DFT results

O_As near the Al2O3/As-terminated In0.5Ga0.5As(001) interface, site 7.3 Å inside In0.5Ga0.5As from interface 1, where the upper (001) face of In0.5Ga0.5As, terminated by As, meets Al2O3, with 2 Ga and 2 In nearest neighbours / HSE06 (remark: one site in one model; a metastable level; this method missed its lab check) / E_t − E_v (0/-1), In0.5Ga0.5As: 0.38 eV / (0/-1) charge transition level below the CBM of In0.5Ga0.5As: 0.14 eV / trap energy E_T − E_V for the 0/-1 transition, with respect to the a-Al2O3 valence band: 4.44 eV / (0/-1) charge transition level below the CBM of amorphous Al2O3: 1.00 eV